Simulation summary

[rev-vdW-DF2] reaction CH2C* → CH2* + C* on Si-terminated TiSi(210) (axes b < c < a): transition-state C–C bond length for the bond being broken = 2.16 Å, TS imaginary mode frequency with a frozen slab (absolute value) = 349 cm⁻¹, transition-state net Bader charge of the adsorbate = -2.22 e, change in forward activation energy on including zero-point energy = -0.08 eV
[rev-vdW-DF2] elementary step CCCHCO* + * → CHCC* + CO* on Si-terminated CoSi2(111): transition-state C–C bond length for the bond being broken = 1.90 Å, TS imaginary mode frequency with a frozen slab (absolute value) = 433 cm⁻¹, transition-state net Bader charge of the adsorbate = -1.79 e, change in forward activation energy on including zero-point energy = -0.07 eV
[rev-vdW-DF2] surface reaction CHCHCHCHCH_ads → CHCHCH_ads + C2H2_ads at the Al/Rh-terminated (110) surface of RhAl: transition-state C–C bond length for the bond being broken = 1.92 Å, TS imaginary mode frequency with a frozen slab (absolute value) = 394 cm⁻¹, transition-state net Bader charge of the adsorbate = -2.04 e, change in forward activation energy on including zero-point energy = -0.08 eV
[rev-vdW-DF2] surface reaction CH2CH(C)O_ads → CH2CHO_ads + C_ads over Mo(321): transition-state C–C bond length for the bond being broken = 2.06 Å, TS imaginary mode frequency with a frozen slab (absolute value) = 223 cm⁻¹, transition-state net Bader charge of the adsorbate = -1.88 e, change in forward activation energy on including zero-point energy = -0.02 eV
[rev-vdW-DF2] elementary step C2H4_ad → 2 CH2_ad on Si-terminated TaSi2(10-12) (remark: the surface itself rearranges): transition-state C–C bond length for the bond being broken = 2.07 Å, TS imaginary mode frequency with a frozen slab (absolute value) = 460 cm⁻¹, transition-state net Bader charge of the adsorbate = -1.34 e, change in forward activation energy on including zero-point energy = -0.11 eV
[rev-vdW-DF2] surface reaction CH3N(C)CH2CCH_ads → CH3N(C)CH2C_ads + CH_ads over Ni(111): transition-state C–C bond length for the bond being broken = 1.94 Å, TS imaginary mode frequency with a frozen slab (absolute value) = 455 cm⁻¹, transition-state net Bader charge of the adsorbate = -0.89 e, change in forward activation energy on including zero-point energy = -0.07 eV
[rev-vdW-DF2] surface reaction CH2C(C)O_ads → CH2CO_ads + C_ads over Pt(111): transition-state C–C bond length for the bond being broken = 1.99 Å, TS imaginary mode frequency with a frozen slab (absolute value) = 357 cm⁻¹, transition-state net Bader charge of the adsorbate = -0.23 e, change in forward activation energy on including zero-point energy = -0.05 eV
[rev-vdW-DF2] reaction CH2C* → CH2* + C* on Mo/Si-terminated tetragonal MoSi2(110): transition-state C–C bond length for the bond being broken = 1.96 Å, TS imaginary mode frequency with a frozen slab (absolute value) = 379 cm⁻¹, transition-state net Bader charge of the adsorbate = -2.31 e, change in forward activation energy on including zero-point energy = -0.09 eV
[rev-vdW-DF2] the reaction chain-C6* → CCCC* + C2* on Al-terminated θ-CuAl2(001), chain-C6: a chain of bare carbon atoms (remark: the surface itself rearranges): transition-state C–C bond length for the bond being broken = 2.09 Å, TS imaginary mode frequency with a frozen slab (absolute value) = 332 cm⁻¹, transition-state net Bader charge of the adsorbate = -5.26 e, change in forward activation energy on including zero-point energy = -0.07 eV
[rev-vdW-DF2] surface reaction CCHCHC(O)CHC_ads → CHCHC_ads + CCHCO_ads over Rh(111): transition-state C–C bond length for the bond being broken = 1.93 Å, TS imaginary mode frequency with a frozen slab (absolute value) = 421 cm⁻¹, transition-state net Bader charge of the adsorbate = -0.84 e, change in forward activation energy on including zero-point energy = -0.05 eV
[rev-vdW-DF2] reaction cyclo[C(C(C)(CH2))CH(O)CC(C)CHCH]* → CH2C(C)CCHCHC(C)CCHO* on Ru(0001): transition-state C–C bond length for the bond being broken = 1.83 Å, TS imaginary mode frequency with a frozen slab (absolute value) = 397 cm⁻¹, transition-state net Bader charge of the adsorbate = -2.08 e, change in forward activation energy on including zero-point energy = -0.11 eV
[rev-vdW-DF2] surface reaction CCHCHCC_ads → CHCC_ads + CHC_ads at the Al/Co-terminated (110) surface of CoAl: transition-state C–C bond length for the bond being broken = 2.17 Å, TS imaginary mode frequency with a frozen slab (absolute value) = 299 cm⁻¹, transition-state net Bader charge of the adsorbate = -2.40 e, change in forward activation energy on including zero-point energy = -0.10 eV